Calculated properties

Calculations on As in dilute solid solution in Ge1 Sc1 in Cmcm, orthorhombic with r2SCAN meta-GGA (remark: it replaces Ge) yield an enthalpy of dissolution per solute atom at saturation of 0.88 eV and a volume change of the host lattice of -0.1 Å³ per solute atom.
With r2SCAN meta-GGA, we obtain for Sc in dilute solid solution in α-Ta5Si3 (remark: it replaces Ta) an enthalpy of dissolution per solute atom at saturation of -0.07 eV and a volume change of the host lattice of 3.4 Å³ per solute atom.